compound	space group	system	method	remark	result	experiment
cubic ordered Ge<sub>0.75</sub>Sn<sub>0.25</sub>	Fm-3m	-	WC	-	density of states N(E) averaged over approximately E<sub>F</sub> ± 0.2 eV 0.593 states/eV per atom	-
Sn2SiPTe2	P-4m2	-	optB88-vdW	-	density of states N(E) averaged over approximately E<sub>F</sub> ± 0.2 eV 0.561 states/eV per atom	-
tetragonal NbW<sub>7</sub>	P4/mmm	uniaxial [110] strain of +3.6%, laterally clamped	r2SCAN meta-GGA	-	density of states N(E) averaged over approximately E<sub>F</sub> ± 0.2 eV 0.345 states/eV per atom; E(ε) − E(0) 31.99 meV per atom; tension-positive uniaxial stress 16.84 GPa	-
tetragonal La<sub>2</sub>TiZnAs<sub>2</sub>O<sub>2</sub>	P-4m2	uniaxial [100] strain of +1.5%, laterally clamped	GGA-PBEsol	-	density of states N(E) averaged over approximately E<sub>F</sub> ± 0.2 eV 0.540 states/eV per atom; E(ε) − E(0) 2.139 meV per atom; tension-positive uniaxial stress 2.358 GPa	-
hexagonal IrNi<sub>5</sub>	P-62m	pressurized to 8 GPa	AM05	-	density of states N(E) averaged over approximately E<sub>F</sub> ± 0.2 eV 1.597 states/eV per atom; spin polarization P close to the Fermi level -50.00 %; maximum site-projected spin moment 0.681 μ_B	-
V2N	P42/mnm	-	GGA-PBEsol	-	density of states N(E) averaged over approximately E<sub>F</sub> ± 0.2 eV 0.863 states/eV per atom	-
tetragonal LaZn<sub>3</sub>Al	I4mm	-1.6% axial strain in the [110] direction	HLE17	-	density of states N(E) averaged over approximately E<sub>F</sub> ± 0.2 eV 0.645 states/eV per atom	-
tetragonal HfPd<sub>2</sub>Cu	I4/mmm	-	WC	-	density of states N(E) averaged over approximately E<sub>F</sub> ± 0.2 eV 0.373 states/eV per atom; average Fermi velocity 5.410 10⁵ m/s	-
cubic TaIrCo<sub>4</sub>	F-43m	-	r2SCAN meta-GGA	-	density of states N(E) averaged over approximately E<sub>F</sub> ± 0.2 eV 0.931 states/eV per atom; spin polarization P close to the Fermi level -57.92 %; maximum site-projected spin moment 1.929 μ_B	-
tetragonal CaMgSb	I4/mmm	-1% axial strain in the [001] direction	GGA-PBEsol	-	density of states N(E) averaged over approximately E<sub>F</sub> ± 0.2 eV 0.258 states/eV per atom; E(ε) − E(0) 0.815 meV per atom; tension-positive uniaxial stress -0.961 GPa	-
hexagonal LaCuPb	P6<sub>3</sub>mc	-	OFR2	-	density of states N(E) averaged over approximately E<sub>F</sub> ± 0.2 eV 0.184 states/eV per atom	-
Ni3C	R-3c	-	MVS	-	density of states N(E) averaged over approximately E<sub>F</sub> ± 0.2 eV 0.611 states/eV per atom	-
trigonal Pt<sub>3</sub>S<sub>2</sub>Se<sub>2</sub>Te<sub>2</sub>	P3m1	-	LAK	doubtful: the k-mesh, or the interpolation on it, may be too coarse	density of states N(E) averaged over approximately E<sub>F</sub> ± 0.2 eV 0.176 states/eV per atom	-
tetragonal NaBaCdAs	P4/nmm	fixed NaBaCdSb cell	GGA-PBEsol	doubtful	density of states N(E) averaged over approximately E<sub>F</sub> ± 0.2 eV 0.505 states/eV per atom	-
monoclinic Au<sub>2</sub>CdPbS<sub>3</sub>Te	Cm	fixed Ag<sub>2</sub>CdPbS<sub>3</sub>Te cell	GGA-PBEsol	doubtful: a control may not isolate what it is meant to, or may not be quite as described	density of states N(E) averaged over approximately E<sub>F</sub> ± 0.2 eV 0.392 states/eV per atom; Hill-averaged shear modulus G<sub>H</sub> 5.95 GPa; polycrystalline Young's modulus (Hill) 16.67 GPa	-
tetragonal Sr<sub>2</sub>Zn<sub>3</sub>Al<sub>5</sub>	P-4m2	-	HSE06 hybrid DFT	doubtful	density of states N(E) averaged over approximately E<sub>F</sub> ± 0.2 eV 0.303 states/eV per atom	-
orthorhombic La<sub>2</sub>YBiTe<sub>2</sub>	Imm2	-1.2% axial strain in the [001] direction	DFT-LDA	-	density of states N(E) averaged over approximately E<sub>F</sub> ± 0.2 eV 0.512 states/eV per atom	-
monoclinic NbWMoSe<sub>6</sub>	Cm	ε<sub>biax</sub> = -3% in the (010) plane	mBEEF	-	density of states N(E) averaged over approximately E<sub>F</sub> ± 0.2 eV 0.402 states/eV per atom	-
B2 CoFe	Pm-3m	-	WC	-	density of states N(E) averaged over approximately E<sub>F</sub> ± 0.2 eV 0.814 states/eV per atom; average Fermi velocity 3.691 10⁵ m/s; spin polarization P close to the Fermi level -61.46 %; maximum site-projected spin moment 2.740 μ_B	ordered moment 2.8 μB (for Fe, ordered alloy, approximate, neutron diffraction and magnetization)
hexagonal ScTaPt<sub>4</sub>Ga<sub>2</sub>	P-6m2	pressurized to 9 GPa	r2SCAN+SOC	-	density of states N(E) averaged over approximately E<sub>F</sub> ± 0.2 eV 0.394 states/eV per atom	-
orthorhombic Ba<sub>2</sub>RhPdSn<sub>4</sub>	Amm2	-	TPSS	doubtful: the k-mesh, or the interpolation on it, may be too coarse	density of states N(E) averaged over approximately E<sub>F</sub> ± 0.2 eV 0.456 states/eV per atom	-
Pu	Fddd	+2.4% biaxial strain in the (010) plane	revTPSS	-	density of states N(E) averaged over approximately E<sub>F</sub> ± 0.2 eV 2.150 states/eV per atom; average Fermi velocity 2.391 10⁵ m/s	-
monoclinic HgSnSTe	P2/m	-	vdW-DF3-opt1	-	density of states N(E) averaged over approximately E<sub>F</sub> ± 0.2 eV 0.308 states/eV per atom	-
tetragonal TiRu<sub>2</sub>Pt	P4/mmm	-	DFT-LDA	-	density of states N(E) averaged over approximately E<sub>F</sub> ± 0.2 eV 1.024 states/eV per atom; average Fermi velocity 4.113 10⁵ m/s	-